DFT results

At the DFT (r2SCAN) level, Zr5Ti (P-62m) shows a resistivity–mean free path product along the worst axis of 30.6 ×10⁻¹⁶ Ω m².
According to DFT (r2SCAN), LaRuPd2Ga4 (#166) has a resistivity–mean free path product along the worst axis of 48.7 ×10⁻¹⁶ Ω m².
At the DFT (r2SCAN) level, SrAu2Al2 (#139) shows a resistivity–mean free path product along the worst axis of 20.4 ×10⁻¹⁶ Ω m².
At the DFT (r2SCAN) level, ZrPd8 (#139) shows a resistivity–mean free path product along the worst axis of 10.8 ×10⁻¹⁶ Ω m².
At the DFT (r2SCAN) level, FeNiP (#189) shows a resistivity–mean free path product along the worst axis of 24.7 ×10⁻¹⁶ Ω m².
At the DFT (r2SCAN) level, Rh5Pd (#65) shows a resistivity–mean free path product along the worst axis of 5.13 ×10⁻¹⁶ Ω m².
According to DFT (r2SCAN), Y3Au2Zn (#123) has a resistivity–mean free path product along the worst axis of 16.4 ×10⁻¹⁶ Ω m².
At the DFT (r2SCAN) level, La2Ni4BiAs3 (#115) shows a resistivity–mean free path product along the worst axis of 36.5 ×10⁻¹⁶ Ω m².
At the DFT (r2SCAN) level, Au8In2Si (#8) shows a resistivity–mean free path product along the worst axis of 20.5 ×10⁻¹⁶ Ω m².
According to DFT (r2SCAN), SrRhIr2Ga4 (#166) has a resistivity–mean free path product along the worst axis of 41.7 ×10⁻¹⁶ Ω m².
According to DFT (r2SCAN), Hf2PdSi2 (#71) has a resistivity–mean free path product along the worst axis of 17.1 ×10⁻¹⁶ Ω m².
At the DFT (r2SCAN) level, TiPt5Si (P4/mmm) shows a resistivity–mean free path product along the worst axis of 38.8 ×10⁻¹⁶ Ω m².
At the DFT (r2SCAN) level, dhcp palladium (#194) shows a resistivity–mean free path product along the worst axis of 8.22 ×10⁻¹⁶ Ω m² and a degree of transport spin polarisation of 3 %.
At the DFT (r2SCAN) level, BaCu2Ge2 (#129) shows a resistivity–mean free path product along the worst axis of 27.4 ×10⁻¹⁶ Ω m².
At the DFT (r2SCAN) level, CaLaPd4Ga2 (P-6m2) shows a resistivity–mean free path product along the worst axis of 18.7 ×10⁻¹⁶ Ω m².
At the DFT (r2SCAN) level, Ti3Ni2Cu (#65) shows a resistivity–mean free path product along the worst axis of 15.0 ×10⁻¹⁶ Ω m².
At the DFT (r2SCAN) level, Ni2Pd2SnSi (P4mm) shows a resistivity–mean free path product along the worst axis of 31.5 ×10⁻¹⁶ Ω m².
According to DFT (r2SCAN), Ba5Ge4 (#12) has a resistivity–mean free path product along the worst axis of 242 ×10⁻¹⁶ Ω m².
At the DFT (r2SCAN) level, LaMgNiSi2 (#119) shows a resistivity–mean free path product along the worst axis of 23.1 ×10⁻¹⁶ Ω m².
At the DFT (r2SCAN) level, Co6Zn2CN (P4/mmm) shows a resistivity–mean free path product along the worst axis of 16.5 ×10⁻¹⁶ Ω m² and a degree of transport spin polarisation of 18 %.
At the DFT (r2SCAN) level, Ca4Au3Ge (#139) shows a resistivity–mean free path product along the worst axis of 44.0 ×10⁻¹⁶ Ω m².
At the DFT (r2SCAN) level, ThTcAl (#62) shows a resistivity–mean free path product along the worst axis of 46.6 ×10⁻¹⁶ Ω m².
According to DFT (r2SCAN), YbH2P2O7 (#15) has a resistivity–mean free path product along the worst axis of 632 ×10⁻¹⁶ Ω m².
According to DFT (r2SCAN), ScZnGa6 (#65) has a resistivity–mean free path product along the worst axis of 14.3 ×10⁻¹⁶ Ω m².